Simulation summary

face-centered cubic Ag(110) slab, 10.0 Å thick
functional: SCC-DFTB (tight binding)
surface energy σ: 1.23 J/m2
measured: Ag (Fm-3m): mean surface energy 1.14 J/m²

B2 AlRu(110) slab, 12.6 Å thick
functional: revPBE
remark: doubtful: it includes the strain energy of another functional's geometry
surface energy σ: 2.10 J/m2

monoclinic TiZrGe2Si2(100) slab [C2, No. 5], 6.6 Å thick
functional: r2SCAN
surface energy σ: 1.58 J/m2

orthorhombic Al2GaAs3(100) slab [Imm2, No. 44], 8.1 Å thick
functional: PBE+D3(BJ)
remark: doubtful: it includes the strain energy of another functional's geometry
surface energy σ: 0.89 J/m2

rock-salt LaTe [Fm-3m], (110) surface, 9.0 Å film
functional: PBEsol
surface energy σ: 0.82 J/m2

tetragonal Al3Ru2(001) slab [I4/mmm, No. 139], 14.3 Å thick
functional: optB86b-vdW
remark: doubtful: it includes the strain energy of another functional's geometry
surface energy σ: 1.51 J/m2

rock salt ZrN(001) slab [Fm-3m, No. 225], 13.8 Å thick
functional: SevenNet-l3i5 (machine-learned potential)
surface energy σ: 1.19 J/m2

rutile VO2 [P42/mnm], (100) surface, 11.3 Å film
functional: revPBE
remark: doubtful: it includes the strain energy of another functional's geometry
surface energy σ: 0.21 J/m2

hexagonal Cu5W(10-10) slab [P6322, No. 182], 11.6 Å thick
functional: SCAN
remark: doubtful: it includes the strain energy of another functional's geometry
surface energy σ: 2.32 J/m2

ZrSi2-type HfSi2(100) slab, 3.7 Å thick
functional: r2SCAN
remark: doubtful: it includes the strain energy of another functional's geometry
surface energy σ: 2.04 J/m2

wurtzite AlSb(10-10) slab [P63mc, No. 186], 15.1 Å thick
functional: SCAN
remark: doubtful: it includes the strain energy of another functional's geometry
surface energy σ: 0.61 J/m2

D019 InTi3(0001) slab [P63/mmc, No. 194], 4.7 Å thick
functional: PET-OMAD-S (machine-learned potential)
surface energy σ: 1.62 J/m2

hexagonal NbTiN2(11-20) slab [P-6m2, No. 187], 8.9 Å thick
functional: PBE
surface energy σ: 2.57 J/m2

FeB-type TiSi(001) slab, 9.9 Å thick
functional: PBE
remark: doubtful: it includes the strain energy of another functional's geometry
surface energy σ: 2.39 J/m2

tetragonal Cu2LiP2(100) slab [I4/mmm, No. 139], 5.8 Å thick
functional: PBE
surface energy σ: 0.65 J/m2

TiPtSi2 [Pmn21], (100) surface, 4.0 Å film
functional: PET-MAD-S 1.6 (machine-learned potential)
surface energy σ: 1.29 J/m2

orthorhombic ordered WGe0.5Si1.5(010) slab [Amm2, No. 38], 6.9 Å thick
functional: PBEsol
surface energy σ: 2.35 J/m2

Ag3Sn [Pmmn], (100) surface, 7.2 Å film
functional: PBE
remark: doubtful: it includes the strain energy of another functional's geometry
surface energy σ: 0.51 J/m2

orthorhombic ordered PdGe0.5Si0.5(100) slab [Pmn21, No. 31], 6.9 Å thick
functional: SevenNet-l3i5 (machine-learned potential)
surface energy σ: 0.94 J/m2

CuGaSSe [Cc], (010) surface, 7.7 Å film
functional: PBE
remark: doubtful: it includes the strain energy of another functional's geometry
surface energy σ: 0.34 J/m2

CoNiGeSi [Pmc21], (010) surface, 17.5 Å film
functional: PBEsol
surface energy σ: 2.22 J/m2

cubic WK2Cl6(111) slab [Fm-3m, No. 225], 17.3 Å thick
functional: PET-OMat-S (machine-learned potential)
surface energy σ: 0.04 J/m2

SrCaPBr [P4/mmm], (110) surface, 12.3 Å film
functional: PBEsol
surface energy σ: 0.33 J/m2

LiAg [R-3m], (10-10) surface, 5.9 Å film
functional: PBEsol
remark: doubtful: it includes the strain energy of another functional's geometry
surface energy σ: 0.89 J/m2

orthorhombic Zn2PdPt(010) slab [Cmcm, No. 63], 8.1 Å thick
functional: PET-OMAD-S (machine-learned potential)
surface energy σ: 1.55 J/m2

anatase HfO2(110) slab [I41/amd, No. 141], 7.1 Å thick
functional: PBE
surface energy σ: 1.74 J/m2

orthorhombic Ni2PtFe(110) slab [Imma, No. 74], 8.5 Å thick
functional: MACE-MPA-0 (machine-learned potential)
surface energy σ: 1.82 J/m2

orthorhombic MoTa(010) slab [Cmmm, No. 65], 13.8 Å thick
functional: LDA
remark: doubtful: it includes the strain energy of another functional's geometry
surface energy σ: 2.90 J/m2

cubic Ti(001) slab [Fm-3m, No. 225], 6.2 Å thick
functional: PBE
surface energy σ: 1.63 J/m2
measured: Ti (P63/mmc): mean surface energy 1.7 J/m²

hexagonal Ru3Re(0001) slab [P63/mmc, No. 194], 4.3 Å thick
functional: SevenNet-0 (machine-learned potential)
surface energy σ: 2.22 J/m2

rhombohedral Bi [R-3m], (11-20) surface, 4.6 Å film
functional: r²SCAN+rVV10
remark: doubtful: it includes the strain energy of another functional's geometry
surface energy σ: 0.38 J/m2
measured: Bi (phase not stated): mean surface energy 0.5 J/m² (513 K)

delta′-Ti2N [I41/amd], (001) surface, 11.0 Å film
functional: PBE
remark: doubtful: it includes the strain energy of another functional's geometry
surface energy σ: 1.86 J/m2